ZnPtF6 (R-3), interstitial F by r²SCAN with HSE06 band edges (remark: further charges may be stable) => number of unpaired spins in charge state 0 1, number of unpaired spins in charge state -1 0.00
RhSbP (#14), Sb vacancy defect (VSb) by r²SCAN with HSE06 band edges (remark: further charges may be stable) => number of unpaired spins in charge state 0 1
Y5ScN6 (#12), N self-interstitial (N_i) by r²SCAN with HSE06 band edges (remark: further charges may be stable) => number of unpaired spins in charge state +3 0.00, number of unpaired spins in charge state +2 1, number of unpaired spins in charge state +1 2, number of unpaired spins in charge state 0 1, number of unpaired spins in charge state -1 0.00
Cu2ZnSiTeS3 (#8), P substitutional on Si (PSi) by r²SCAN with HSE06 band edges => number of unpaired spins in charge state +1 0.00, number of unpaired spins in charge state 0 1, number of unpaired spins in charge state -1 0.00
BaAu2O4 (#88), Y substitutional on Ba (YBa) by r²SCAN with HSE06 band edges (remark: further charges may be stable) => number of unpaired spins in charge state +1 0.00, number of unpaired spins in charge state 0 1
Ti2O(PO4)2 (P-1), V on Ti's site, site 2i at 0.14 0.38 0.31 by r²SCAN with HSE06 band edges => number of unpaired spins in charge state +1 0.00, number of unpaired spins in charge state 0 1, number of unpaired spins in charge state -1 2
MgBeSe2 (#122), Be vacancy defect (VBe) by r²SCAN with HSE06 band edges => number of unpaired spins in charge state -1 1, number of unpaired spins in charge state -2 0.00
HgCd3Se4 (P-43m), interstitial Se by r²SCAN+rVV10 with HSE06 band edges => number of unpaired spins in charge state +2 0.00, number of unpaired spins in charge state +1 1, number of unpaired spins in charge state 0 0.00
Li4Ca(BO3)2 (Pnnm), Ca vacancy by r²SCAN with HSE06 band edges (remark: further charges may be stable) => number of unpaired spins in charge state -1 1, number of unpaired spins in charge state -2 0.00
CaC2O4 (calcium oxalate) (#53), interstitial H (H_i) by r²SCAN with HSE06 band edges => number of unpaired spins in charge state +1 0.00, number of unpaired spins in charge state 0 1, number of unpaired spins in charge state -1 0.00
cubic perovskite barium zirconate, Al substitutional on Zr (AlZr) by r²SCAN with HSE06 band edges (remark: further charges may be stable) => number of unpaired spins in charge state +2 1, number of unpaired spins in charge state 0 1, number of unpaired spins in charge state -1 0.00
Na3AgO2 (#72), Ag vacancy defect (VAg) by r²SCAN with HSE06 band edges (remark: further charges may be stable) => number of unpaired spins in charge state 0 1, number of unpaired spins in charge state -1 0.00